First-principles data

At the r²SCAN+rVV10 with HSE06 band edges level, a SiC2N4 (110)/Si3Ge (112) [diamond structure (110)] junction shows a valence-band offset (SiC2N4 minus Si3Ge) of -1.96 eV and a conduction-band offset (SiC2N4 minus Si3Ge) of 2.78 eV.
According to r²SCAN+rVV10 with HSE06 band edges, P63mc AlN(10-10) on R-3m RbLuS2(10-11) has a valence-band offset (AlN minus RbLuS2) of -0.333 eV and a conduction-band offset (AlN minus RbLuS2) of 2.08 eV.
According to r²SCAN+rVV10 with HSE06 band edges, a B6P (10-11)/BaSnO3 (110) junction has a valence-band offset (B6P minus BaSnO3) of 2.29 eV and a conduction-band offset (B6P minus BaSnO3) of 2.91 eV.
In the lab, the interface of AlP with Si shows a valence band offset of 1.35 eV (Si's edge is the higher). According to r²SCAN+rVV10 with HSE06 band edges, a Si (110)/AlP (110) junction has a valence-band offset (Si minus AlP) of 1.13 eV and a conduction-band offset (Si minus AlP) of -0.0187 eV.
At the r²SCAN+rVV10 with HSE06 band edges level, a NdBO3 (011)/MoSe2 (0001) junction (remark: 4f levels left out) shows a valence-band offset (NdBO3 minus MoSe2) of -0.789 eV and a conduction-band offset (NdBO3 minus MoSe2) of 4.23 eV.
According to r²SCAN+rVV10 with HSE06 band edges, a B4C (010)/CeO2 (111) junction has a valence-band offset (B4C minus CeO2) of 1.58 eV and a conduction-band offset (B4C minus CeO2) of 1.89 eV.
According to r²SCAN+rVV10 with HSE06 band edges, I41/a ZrGeO4(112) on Fm-3m Rb2TeCl6(111), fit 2 has a valence-band offset (ZrGeO4 minus Rb2TeCl6) of -1.29 eV and a conduction-band offset (ZrGeO4 minus Rb2TeCl6) of 1.46 eV.
At the r²SCAN+rVV10 with HSE06 band edges level, a LaLuO3 (001)/Cs2O (10-14) junction shows a valence-band offset (LaLuO3 minus Cs2O) of -0.865 eV and a conduction-band offset (LaLuO3 minus Cs2O) of 3.42 eV.